* Zn2GaIn3O8 in R-3m: PBE formation energy per atom -1.56 eV atom⁻¹